Formula & Space group & System & Method & Remark & CBM effective mass [m_e] \\
\hline
AlCs$_{2}$GaS$_{4}$ & C2 & - & LDA & - & 0.33 \\
In6TeSSe4 & Cm & - & r²SCAN+D4 & - & 0.11 \\
MoO$_{6}$W & Pm & - & vdW-DF & - & 0.92 \\
LuO$_{3}$Y & C2/m & - & r2SCAN & - & 0.82 \\
HgMg$_{4}$Se$_{2}$Te$_{6}$Zn$_{3}$ & Cm & - & PBE & - & 0.11 \\
Cl$_{3}$Y & C2/m & - & LAK & doubtful & 1.20 \\
Janus SnSSe & P3m1 & sheet, 2 layers & revTPSS & - & 0.33 \\
GeSi$_{4}$Sn & C222$_{1}$ & - & r2SCAN & - & 0.27 \\
AlGaP$_{2}$ & P3m1 & - & PBE & doubtful & 0.29 \\
KLa$_{2}$Mg$_{4}$O$_{8}$Rb & I4/mmm & - & PBE & - & 0.33 \\
Hf2Sn2Se7S & Cm & - & PBE+D3(BJ) & doubtful & 0.48 \\
In$_{4}$STe$_{3}$ & Pm & - & PBE+D3(BJ) & doubtful: the gap is so narrow that the bands may be inverted & 0.13 \\